With PBEsol, we obtain for RuAl2 (I4/mmm) (+1% (001) biaxial strain) a ΔE vs. the undeformed cell of 2.601 meV per atom and a half-trace of the in-plane stress tensor (compression negative) of 3.223 GPa.
Calculations on GaAlP2 (P-4m2) (+1% (001) biaxial strain) with PBE yield a ΔE vs. the undeformed cell of 1.589 meV per atom and a half-trace of the in-plane stress tensor (compression negative) of 1.270 GPa.
With EAM (force field), we obtain for W7Mo (P-4m2) (-1% strain applied along the [110] axis) a ΔE vs. the undeformed cell of 1.672 meV per atom and a uniaxial stress (tension positive) of -3.216 GPa.
Calculations on ZrTiO4 (Cmmm) (-1.6% biaxial strain in the (100) plane) with LDA yield a ΔE vs. the undeformed cell of 10.58 meV per atom and a half-trace of the in-plane stress tensor (compression negative) of -9.635 GPa.
Calculations on W2TeO9 (Cmmm) (-3.6% strain along [100], no Poisson relaxation) with PET-OMat-S (machine-learned potential) yield a ΔE vs. the undeformed cell of 23.59 meV per atom and a uniaxial stress (tension positive) of -13.87 GPa.
With r2SCAN, we obtain for CaCu2O2 (I41/amd) (+1.6% strain applied along the [110] axis) a ΔE vs. the undeformed cell of 0.569 meV per atom and a uniaxial stress (tension positive) of 1.035 GPa.
Calculations on Pb3ZrTi2O9 (P4mm) (+1% uniaxial strain along [110]) with SevenNet-l3i5 (machine-learned potential) yield a ΔE vs. the undeformed cell of 0.509 meV per atom and a uniaxial stress (tension positive) of 1.066 GPa.
With MACE-MPA-0 (machine-learned potential), we obtain for MnFePtNi (Pmmm) (+1% biaxial strain in the (100) plane) (remark: not the ground state) a ΔE vs. the undeformed cell of 2.092 meV per atom and a half-trace of the in-plane stress tensor (compression negative) of 2.485 GPa.
With rev-vdW-DF2, we obtain for WMoTe4 (P-6m2) (biaxially strained by -2.4% in the (0001) plane, cell otherwise fixed) (remark: doubtful) a ΔE vs. the undeformed cell of 15.53 meV per atom.
Calculations on SrCaTiSnO6 (I-4) (-0.5% (100) biaxial strain) with PBE yield a ΔE vs. the undeformed cell of 0.697 meV per atom and a half-trace of the in-plane stress tensor (compression negative) of -1.583 GPa.
With PET-OMAD-S (machine-learned potential), we obtain for a sheet of MoReS4 (-1.6% equibiaxial in-plane strain) a ΔE vs. the undeformed cell of 5.818 meV per atom and an avg. in-plane σ2D (tension > 0) of -2.142 N/m.
Calculations on Mn2CoAu (P4/mmm) (under +5.4% shear between [110] and [001]) with CHGNet 0.3.0 (machine-learned potential) (remark: not the ground state) yield a ΔE vs. the undeformed cell of 4.749 meV per atom and a shearing stress of 2.014 GPa.
Calculations on GaAlAsSb (P3m1) (+2% (0001) biaxial strain) with LDA yield a ΔE vs. the undeformed cell of 8.864 meV per atom and a half-trace of the in-plane stress tensor (compression negative) of 2.772 GPa.
Calculations on a sheet of In2TeSe (uniaxial ΔL/L0 = +1% along the in-plane direction orthogonal to a shortest lattice vector) with r2SCAN yield a ΔE vs. the undeformed cell of 0.572 meV per atom and a uniaxial stress (tension positive) of 0.478 N/m.
Calculations on rhombohedral BiAlO3 (R3c) (-1.5% (0001) biaxial strain) with PET-OMAD-S+D3(BJ) (machine-learned potential) yield a ΔE vs. the undeformed cell of 6.665 meV per atom and a half-trace of the in-plane stress tensor (compression negative) of -6.726 GPa.
Calculations on MnZnTe2 (P-4m2) (-0.75% (001) biaxial strain) with MACE-MPA-0 (machine-learned potential) yield a ΔE vs. the undeformed cell of 0.518 meV per atom and a half-trace of the in-plane stress tensor (compression negative) of -0.357 GPa.
With PBEsol, we obtain for HfZrNb2O8 (Pm) (-0.75% strain applied along the [001] axis) a ΔE vs. the undeformed cell of 0.399 meV per atom and a uniaxial stress (tension positive) of -1.257 GPa.
With PBE+D3(BJ), we obtain for orthorhombic tridymite (silica) (C2221) (-1.2% (001) biaxial strain) a ΔE vs. the undeformed cell of 1.045 meV per atom and a half-trace of the in-plane stress tensor (compression negative) of -1.124 GPa.
With SevenNet-0 (machine-learned potential), we obtain for rutile SnO2 (P42/mnm) (-1% biaxial strain in the (110) plane) a ΔE vs. the undeformed cell of 3.574 meV per atom and a half-trace of the in-plane stress tensor (compression negative) of -4.647 GPa.
With rigid-ion Morse (force field), we obtain for A-gadolinia (-1.5% strain applied along the [1-100] axis) a ΔE vs. the undeformed cell of -1.234 meV per atom and a uniaxial stress (tension positive) of 1.549 GPa.
Calculations on Na3LiCl3I (R3m) (-1% (0001) biaxial strain) with SevenNet-l3i5+D3(BJ) (machine-learned potential) yield a ΔE vs. the undeformed cell of 0.676 meV per atom and a half-trace of the in-plane stress tensor (compression negative) of -0.484 GPa.
Calculations on Al6Ga2P7N (Cm) (under +1.5% shear between [001] and [010]) with PBE yield a ΔE vs. the undeformed cell of 0.563 meV per atom and a shearing stress of 0.624 GPa.
With SevenNet-0 (machine-learned potential), we obtain for Li3VO4 (Pmn21) (-0.8% uniaxial strain along [010]) a ΔE vs. the undeformed cell of 0.160 meV per atom and a uniaxial stress (tension positive) of -0.565 GPa.
With MACE-MPA-0+D3(BJ) (machine-learned potential), we obtain for GaAl6P7 (R3m) (+3% strain applied along the [1-100] axis) a ΔE vs. the undeformed cell of 6.721 meV per atom and a uniaxial stress (tension positive) of 3.637 GPa.
With MACE-MPA-0 (machine-learned potential), we obtain for InGaAsSb (R3m) (+2% (10-10) biaxial strain) a ΔE vs. the undeformed cell of 5.787 meV per atom and a half-trace of the in-plane stress tensor (compression negative) of 1.524 GPa.
With MACE-MPA-0 (machine-learned potential), we obtain for Sn2GeSiO8 (Cmmm) (+1.5% biaxial strain in the (001) plane) a ΔE vs. the undeformed cell of 4.747 meV per atom and a half-trace of the in-plane stress tensor (compression negative) of 4.622 GPa.
Calculations on RuIr5 (C2/m) (-1.2% strain applied along the [001] axis) with MACE-MPA-0 (machine-learned potential) yield a ΔE vs. the undeformed cell of 4.174 meV per atom and a uniaxial stress (tension positive) of -7.849 GPa.
With SevenNet-l3i5 (machine-learned potential), we obtain for W3MoO12 (P4/mmm) (-3% uniaxial strain along [001]) a ΔE vs. the undeformed cell of 25.22 meV per atom and a uniaxial stress (tension positive) of -19.50 GPa.
With PBEsol, we obtain for Ag2CuIn (P3m1) (-0.75% biaxial strain in the (0001) plane) a ΔE vs. the undeformed cell of 0.796 meV per atom and a half-trace of the in-plane stress tensor (compression negative) of -0.960 GPa.
Calculations on Tl2GeCl3I3 (R3m) (+3% biaxial strain in the (0001) plane, other dimensions held) with rev-vdW-DF2 yield a ΔE vs. the undeformed cell of 4.987 meV per atom and a half-trace of the in-plane stress tensor (compression negative) of 0.858 GPa.
With CHGNet 0.3.0 (machine-learned potential), we obtain for CaF2-type cobalt disilicide (-1.2% strain applied along the [111] axis) a ΔE vs. the undeformed cell of 0.498 meV per atom and a uniaxial stress (tension positive) of -0.903 GPa.
Calculations on GeSc2SeTe3 (Imm2) (-0.75% (100) biaxial strain) with PET-OMat-S (machine-learned potential) yield a ΔE vs. the undeformed cell of 0.834 meV per atom and a half-trace of the in-plane stress tensor (compression negative) of -0.665 GPa.